r2SCAN+rVV10 predicts that (Mg, Si) co-doped layered hexagonal GaN with 8.33% Mg and 8.33% Si on the cation sites, layers held flat (on a wurtzite-phase (0001) template at -2% epitaxial strain, single quasirandom Ga40Mg4Si4N48 supercell) (remark: the same calculation in HSE06 missed its lab check) has a calculated energy band gap (counting any defect levels) of 2.32 eV.